Simulation summary

Task: estimate the r²SCAN result for monazite-type CaSO₄ (P2₁/c).
Answer: hole polaron level depth (ε_pol − E_VBM) 2.41 eV and hole self-trapping energy 0.937 eV

Task: estimate the r²SCAN result for Pd₆Sr₂As (Immm) (ISPIN = 1).
Answer: mass density 8.54 g/cm3, crystal binding energy relative to isolated atoms 4.11 eV atom⁻¹ and N(E_F) 0.488 per eV per atom

Q: What does r²SCAN give for M-TaGdO₄?
A: The shear elastic modulus is 73 GPa and the Young's modulus E is 190 GPa.

Q: What does the study of doping limits (r2SCAN, against HSE06's band edges) give for AlGa₃N₄ (Pm)?
A: The n-type Fermi-level pinning position below the conduction band edge is -0.84 eV, the p-type doping limit above the VBM is 0.29 eV and the lesser of the p-type doping limit above E_V and the n-type doping limit below E_C is -0.84 eV.

Q: What does GGA-PBEsol give for quadruple perovskite Ti₄Cu₃CaO₁₂?
A: The mass density is 5.11 g/cm3 and the energy relative to competing phases is 31 meV/atom.

Q: What does r²SCAN give for Bi₂SnRh₃ (Cmcm)?
A: The formation energy is -0.29 eV atom⁻¹.

Q: What does r²SCAN give for V₇Ta₆ (R-3m)?
A: The total magnetic moment per atom is 0.00 μB/atom.

Q: What does r²SCAN give for Al₃₅SbAs₃₆ (P-3m1)?
A: The total magnetic moment per atom is 0.00 μB/atom.

Q: What does r2SCAN+rVV10 give for the (10-10) AlKSiO₄ surface (P31c)?
A: The surface energy σ is 1.44 J/m^2.

Task: estimate the r2SCAN+rVV10 result for the hydrogen interstitial (Hᵢ) in Sn₃HgSbP (P2₁/m).
Answer: single-atom hydrogen binding energy in the host -0.52 eV, excess volume of the cell with one added H atom over the pristine cell 5.6 Å3 and change in total magnetic moment of the cell on adding one H atom 0.00 μB

Q: What does r2SCAN, against HSE06's band edges give for interstitial Cu in Y2Si2O7 (P21/m)?
A: The donor energy level below the bottom of the conduction band is 1.77 eV, the acceptor charge transition level referenced to the VBM is 5.30 eV and the ionisation energy of the defect's deepest level with respect to the closer band edge is 1.77 eV.

Q: What does r2SCAN+rVV10 give for ZnIn2SnSb4 (I-42m)?
A: The theoretical E_g is 0.11 eV.

Q: What does r²SCAN give for the (130) surface of Zr4GaN2 (Cmcm)?
A: The workfunction is 3.60 eV.

Task: estimate the r2SCAN+rVV10 result for GaTeCl (Pnnm).
Answer: incompressibility 22 GPa

Q: What does r²SCAN give for AlGaP₂ (P-4m2)?
A: The mass density is 3.23 g/cm3, the energy relative to competing phases is 4 meV/atom and the crystal binding energy relative to isolated atoms is 3.94 eV atom⁻¹.

Task: estimate the HSE result for MoZnN₂ (P6₃mc).
Answer: theoretical E_g 0.56 eV

Task: estimate the r²SCAN result for the (121) CdNa₂Te₂ surface (Ibam).
Answer: surface energy σ 0.29 J/m^2

Task: estimate the r2SCAN+rVV10 result for CuHg2InSe4 (I-4).
Answer: mass density 7.01 g/cm3, crystal binding energy relative to isolated atoms 2.76 eV atom⁻¹ and N(E_F) 0.006 per eV per atom

Q: What does derived from HSE06, and from the study of doping limits (r2SCAN, against HSE06's band edges) give for Zn₂BaAs₂ (P-3m1)?
A: The energy difference between the n-type and p-type doping limits is 1.85 eV.

Q: What does r²SCAN give for FeMoTa₆ (I4/mmm)?
A: The site magnetic moment (max.) is 1.64 μB, the net magnetization is 0.00 T, the absolute spin polarisation at the Fermi level is 0.00 % and the energy of the lowest non-ferromagnetic order relative to the ferromagnetic state is -18 meV per magnetic atom.

Task: estimate the HSE result for Na6Si2Se7 (C2/c).
Answer: theoretical E_g 3.26 eV

Task: estimate the r²SCAN result for MgB₂C₂ (Cmce).
Answer: formation energy -0.23 eV atom⁻¹

Q: What does r²SCAN give for the (010) TlP₅ surface (Pmc2₁)?
A: The ionisation energy is 4.84 eV.

Task: estimate the r2SCAN+U result for VSi₂O₆ (C2/c) (remark: the magnetic order is undecided).
Answer: total magnetic moment per atom 0.11 μB/atom